[r2SCAN+SOC] NbRu2RhAl2(1 1 0) surface (#99), 4.3 Å thick layer (remark: doubtful: it includes the strain energy of another functional's geometry): surface energy per unit area = 2.27 J/m^2
[TASK] NbCl3Br (#12), neutral Xe interstitial, supercell size: 30 atoms: theoretical maximum gap around the Fermi energy = 1.309 eV, theoretical HOMO-LUMO gap = 1.309 eV
[mBEEF] Ga3Al5N7As (Cm), neutral Ga vacancy (site 1 of 3), 32-atom cell, from the pure elements (remark: doubtful: it includes the strain energy of another functional's geometry): formation enthalpy = 1.64 eV
[SevenNet-0 (machine-learned potential)] Na5Li3 (Im-3m), Mg substituting for Na (next to 8 Na), 1 in 20: energy of substitution = 0.21 eV
[r2SCAN+rVV10] Ga4AsSb3 (P-4m2), Pb substituting for Ga (next to 2 As and 2 Sb), 1 in 16: theoretical HOMO-LUMO gap = 0.000 eV
[TPSS] NaAuI3(1 0 0) surface (#12), 11.0 Å thick layer: ionisation energy = 5.75 eV
[SevenNet-l3i5 (machine-learned potential)] Cr2CoB2 (P4/mbm): atomic volume = 8.9 Å³ per atom
[DFT-r2SCAN] Co4NiSi10 (#139), Co-site Mn (site 1 of 2), 12.5% Mn doping (remark: doubtful): net magnetic moment of the simulation cell (spin only) = 1.927 μ_B, largest local magnetic moment (spin contribution) = 1.804 μ_B
[MACE-MPA-0 (machine-learned potential)] YLu2AlLa12O4 (Pmm2): formation energy = -1.23 eV per atom
[DFT-r2SCAN] Mg5Rh6Te (Cmmm), (010) surface, 13.1 Å film: electronic DOS in a window of about ±0.2 eV centered on the Fermi energy = 0.394 states/eV per atom
[DFT-HSE06] La2Co2GeSi (P4mm) (remark: doubtful: it relaxed to a cell whose proportions differ from the given one's by over 8%): electronic DOS in a window of about ±0.4 eV centered on the Fermi energy = 0.304 states/eV per atom, spin polarization near the Fermi level = -2.57 %, largest local magnetic moment (spin contribution) = 1.924 μ_B
[r2SCAN+rVV10] PdNi3Ga3Al (#146), neutral antisite Ni on the Al sublattice, 32-atom simulation cell, with respect to the elemental phases: formation enthalpy = 2.09 eV
[DFT (LDA)] double perovskite Cs2NaSbCl6, neutral native Na interstitial, supercell size: 30 atoms: net magnetic moment of the simulation cell (spin only) = 1 μ_B, largest local magnetic moment (spin contribution) = 0.834 μ_B
[DFT-PBEsol] Y8Cu5AuZn2 (#139): compression modulus = 78 GPa
[PET-MAD-S 1.6 (machine-learned potential)] Mg3BeC2 (#224): formation energy = 0.25 eV per atom
[DFT (LDA)] Hf3IrAu2Al3(10-10) surface (#189), 5.8 Å thick layer: electronic DOS in a window of about ±0.2 eV centered on the Fermi energy = 0.817 states/eV per atom